Calculated properties

Crystal  Space group  Method  Intrinsic charge-carrier density (n_i, 900 K) [cm⁻³]
Sr₃Si₂As₄  C2/c  HSE06+SOC  1.2e+16